Computed values

MEAM (force field) gives Mn$_2$Co (space group I4$_1$/amd, No. 141) (remark: not the ground state) an elastic stiffness coefficient c$_{44}$ of 67.87 GPa, a Poisson's ratio from the Hill-averaged bulk and shear moduli of 0.359, a speed of sound (longitudinal, polycrystalline) of 5.350 km/s, a v$_t$ (polycrystal) of 2.507 km/s and a θ$_D$ from elastic constants of 369.6 K.

Stillinger-Weber (force field) predicts that CdZn$_3$Se$_2$Te$_2$ (space group R3m, No. 160) has an elastic stiffness coefficient c$_{44}$ of 22.24 GPa, a Poisson's ratio from the Hill-averaged bulk and shear moduli of 0.311, a speed of sound (longitudinal, polycrystalline) of 4.123 km/s, a v$_t$ (polycrystal) of 2.158 km/s and a θ$_D$ from elastic constants of 240.5 K.

DFT (PBEsol) predicts that Mn$_8$N (space group Fm$\bar{3}$m, No. 225) (remark: doubtful) has an elastic stiffness coefficient c$_{44}$ of 183.4 GPa, a largest local magnetic moment (spin contribution) of 2.060 μB, a Poisson's ratio from the Hill-averaged bulk and shear moduli of 0.257, a speed of sound (longitudinal, polycrystalline) of 7.069 km/s, a v$_t$ (polycrystal) of 4.043 km/s and a θ$_D$ from elastic constants of 619.0 K.

PET-OMat-S (machine-learned potential) gives TaIrNiZn (space group I$\bar{4}$m2, No. 119) an elastic stiffness coefficient c$_{44}$ of 100.5 GPa and a Poisson's ratio from the Hill-averaged bulk and shear moduli of 0.346.

DFT (PBEsol) predicts that Ag3VTe4 (space group P-43m) has an elastic stiffness coefficient c$_{44}$ of 6.69 GPa and a Poisson's ratio from the Hill-averaged bulk and shear moduli of 0.324.

SevenNet-0 (machine-learned potential) predicts that Ti2MnFe (space group P4/mmm) has an elastic stiffness coefficient c$_{44}$ of 33.19 GPa, a Poisson's ratio from the Hill-averaged bulk and shear moduli of 0.352, a speed of sound (longitudinal, polycrystalline) of 5.915 km/s, a v$_t$ (polycrystal) of 2.826 km/s and a θ$_D$ from elastic constants of 403.1 K.

PET-OMat-S (machine-learned potential) gives Ru$_4$Rh$_3$Co$_5$ (space group P3m1, No. 156) an elastic stiffness coefficient c$_{44}$ of 99.39 GPa and a Poisson's ratio from the Hill-averaged bulk and shear moduli of 0.269.

MACE-MPA-0 (machine-learned potential) predicts that TaPd$_9$InGa (space group I4/mmm, No. 139) has an elastic stiffness coefficient c$_{44}$ of 87.50 GPa, a maximum zone-centre vibrational frequency of the computational cell of 222.2 cm^-1, a mixing enthalpy with respect to I4/mmm TaPd$_9$Ga$_2$ and I4/mmm TaPd$_9$In$_2$ of 5.884 meV per atom, a Poisson's ratio from the Hill-averaged bulk and shear moduli of 0.320, a speed of sound (longitudinal, polycrystalline) of 4.699 km/s and a v$_t$ (polycrystal) of 2.419 km/s.

PET-OMat-S (machine-learned potential) gives Y2ZrIr3 (space group P63/mmc) an elastic stiffness coefficient c$_{44}$ of 31.56 GPa, a Poisson's ratio from the Hill-averaged bulk and shear moduli of 0.336, a speed of sound (longitudinal, polycrystalline) of 4.366 km/s, a v$_t$ (polycrystal) of 2.169 km/s and a θ$_D$ from elastic constants of 268.8 K.

PET-OMat-S (machine-learned potential) predicts that Ca2Au3InGa4 (space group P-4m2) has an elastic stiffness coefficient c$_{44}$ of 19.15 GPa and a Poisson's ratio from the Hill-averaged bulk and shear moduli of 0.388.

PET-OMat-S (machine-learned potential) gives Pd4NiIn5 (space group P4/mmm) an elastic stiffness coefficient c$_{44}$ of 47.73 GPa, a Poisson's ratio from the Hill-averaged bulk and shear moduli of 0.365, a speed of sound (longitudinal, polycrystalline) of 3.838 km/s, a v$_t$ (polycrystal) of 1.768 km/s and a θ$_D$ from elastic constants of 228.1 K.

PET-OMat-S (machine-learned potential) predicts that MgY2CoC (space group P4/mmm) has an elastic stiffness coefficient c$_{44}$ of 47.54 GPa and a Poisson's ratio from the Hill-averaged bulk and shear moduli of 0.280.

MACE-MPA-0 (machine-learned potential) gives Ta$_2$RuPdSn$_2$ (space group I$\bar{4}$2d, No. 122) an elastic stiffness coefficient c$_{44}$ of 51.49 GPa, a maximum zone-centre vibrational frequency of the computational cell of 225.8 cm^-1, a Poisson's ratio from the Hill-averaged bulk and shear moduli of 0.372, a speed of sound (longitudinal, polycrystalline) of 4.668 km/s, a v$_t$ (polycrystal) of 2.107 km/s and a θ$_D$ from elastic constants of 261.0 K.

PET-MAD-S 1.6 (machine-learned potential) gives CdSn$_3$Se$_4$ (space group P4/mmm, No. 123) an elastic stiffness coefficient c$_{44}$ of 14.61 GPa, a Poisson's ratio from the Hill-averaged bulk and shear moduli of 0.299, a speed of sound (longitudinal, polycrystalline) of 3.712 km/s, a v$_t$ (polycrystal) of 1.988 km/s and a θ$_D$ from elastic constants of 222.4 K.

SevenNet-0 (machine-learned potential) predicts that TaWN (space group P4/nmm) has an elastic stiffness coefficient c$_{44}$ of 113.4 GPa, a Poisson's ratio from the Hill-averaged bulk and shear moduli of 0.346, a speed of sound (longitudinal, polycrystalline) of 5.166 km/s, a v$_t$ (polycrystal) of 2.508 km/s and a θ$_D$ from elastic constants of 360.6 K.

MACE-MPA-0 (machine-learned potential) predicts that RuIrO4 (space group I41md) has an elastic stiffness coefficient c$_{44}$ of 96.98 GPa, a Poisson's ratio from the Hill-averaged bulk and shear moduli of 0.351, a speed of sound (longitudinal, polycrystalline) of 6.314 km/s, a v$_t$ (polycrystal) of 3.025 km/s and a θ$_D$ from elastic constants of 455.0 K.